WC run on Mo1 Nb1 [Pm-3m], Hf(Nb), 12.5% Hf doping finished: mean density of states in a window of roughly ±0.4 eV centred on EF = 0.819 states/eV per atom
HSE12 run on Al1 Ir7 [Fm-3m], Hg(Al), 1 out of 4 finished: mean density of states in a window of roughly ±0.4 eV centred on EF = 0.453 states/eV per atom
GGA-PBEsol run on As3 P1 Pd4 Sr2 [P-4m2], Si(As) (5-fold site), 1 out of 12 finished: mean density of states in a window of roughly ±0.4 eV centred on EF = 0.468 states/eV per atom
r²SCAN+rVV10 run on Mo3VS3Se5 [P3m1], Fe substituting for Mo (site 1 of 3), 1 in 9 finished: mean density of states in a window of roughly ±0.4 eV centred on EF = 0.292 states/eV per atom, electron spin polarization in an energy window around EF = 22.48 %, net μ_spin per cell = 4.69 μB, largest on-site spin moment = 2.028 μB
GGA-PBEsol run on Al4 As2 N1 P1 [Pmm2], C(N), 1 out of 4 finished: mean density of states in a window of roughly ±0.4 eV centred on EF = 0.165 states/eV per atom
r²SCAN+SOC run on omega-phase titanium, Pb(Ti) (14-fold site), 1 out of 36 (remark: doubtful: the average over energy may be far from the value at the Fermi level itself, and can even change the other way) finished: mean density of states in a window of roughly ±0.4 eV centred on EF = 1.039 states/eV per atom
r²SCAN run on Cu1 Sr1 Zn3 [C2/c], Na(Sr), 1 out of 6 finished: mean density of states in a window of roughly ±0.4 eV centred on EF = 0.445 states/eV per atom
GAM run on Ti2CoCu [P4mm], neutral Ti vacancy (site 3 of 6), 48-atom cell finished: mean density of states in a window of roughly ±0.4 eV centred on EF = 1.000 states/eV per atom, electron spin polarization in an energy window around EF = -13.79 %, net μ_spin per cell = 9.662 μB, largest on-site spin moment = 1.318 μB
HSE06+D3(BJ) run on Nb1 S7 Se1 Sn3 [P3m1], Te(Se), 1 out of 4 finished: mean density of states in a window of roughly ±0.4 eV centred on EF = 0.146 states/eV per atom
r²SCAN run on Ag1 Ti2 [I4/mmm], Sb(Ag), 1 out of 9 finished: mean density of states in a window of roughly ±0.4 eV centred on EF = 0.836 states/eV per atom
HISS run on Zr2Cu2GeSiSb2 [P-4m2] finished: mean density of states in a window of roughly ±0.4 eV centred on EF = 0.153 states/eV per atom
MS-PBEl run on TiMoB4 [P6/mmm] finished: mean density of states in a window of roughly ±0.4 eV centred on EF = 0.342 states/eV per atom
v2-sregTM run on Ca5 Ge3 [I4/mcm], neutral Geᵢ, cell size N_atoms = 32 (remark: doubtful: the average over energy may be far from the value at the Fermi level itself, and can even change the other way) finished: mean density of states in a window of roughly ±0.4 eV centred on EF = 0.380 states/eV per atom
HISS run on Si5C3 [P3m1], neutral Li interstitial, 32-atom cell finished: mean density of states in a window of roughly ±0.4 eV centred on EF = 0.084 states/eV per atom
r²SCAN run on Fe3Ge [Fm-3m], Sb substituting for Ge, 1 in 8 finished: mean density of states in a window of roughly ±0.4 eV centred on EF = 0.776 states/eV per atom, electron spin polarization in an energy window around EF = -50.65 %, net μ_spin per cell = 57.64 μB, largest on-site spin moment = 2.753 μB
PBEsol+SOC run on Ag1 Cu4 [P4/nmm], Co(Cu) (site 3 of 4), 12.5% Co doping finished: mean density of states in a window of roughly ±0.4 eV centred on EF = 0.497 states/eV per atom, net μ_spin per cell = 1.534 μB, largest on-site spin moment = 1.624 μB, maximum absolute m_orb over all atomic sites = 0.112 μB
GAM run on Au3 Ca2 Sn1 Zn4 [C222] finished: mean density of states in a window of roughly ±0.4 eV centred on EF = 0.404 states/eV per atom
r²SCAN+rVV10 run on Al4 Co1 Pt1 Rh1 [C2/m] finished: mean density of states in a window of roughly ±0.4 eV centred on EF = 0.325 states/eV per atom, alloy formation enthalpy from the R-3m parent compounds Co₂PtAl₄ and Rh₂PtAl₄ = 6.098 meV/atom
rev-vdW-DF2 run on MnAl12 [Im-3] finished: mean density of states in a window of roughly ±0.4 eV centred on EF = 0.303 states/eV per atom
HISS run on Ge6 Pd3 Pt5 Si2 [Pm], neutral V(Pt) (next to 4 Ge, 2 Pd, 2 Pt and 2 Si), cell size N_atoms = 32 finished: mean density of states in a window of roughly ±0.4 eV centred on EF = 0.211 states/eV per atom
r²SCAN+SOC run on NiAu4Zn3 [P4/mmm], neutral Au vacancy (next to 6 Au, 4 Ni and 4 Zn), 32-atom cell finished: mean density of states in a window of roughly ±0.4 eV centred on EF = 0.440 states/eV per atom
BEEF-vdW run on Cu1 Nb2 Ti1 [P4mm], vanadium atom occupying a Ti lattice site, 1 out of 8 finished: mean density of states in a window of roughly ±0.4 eV centred on EF = 1.040 states/eV per atom
r²SCAN run on In3 Mg5 Sr2 [P-4m2], neutral Srᵢ, cell size N_atoms = 30 finished: mean density of states in a window of roughly ±0.4 eV centred on EF = 0.397 states/eV per atom
HSE12 run on Ag2 Si4 Y3 [C2/m], Ge(Si) (next to 2 Ag and 1 Si), 1 out of 12 finished: mean density of states in a window of roughly ±0.4 eV centred on EF = 0.256 states/eV per atom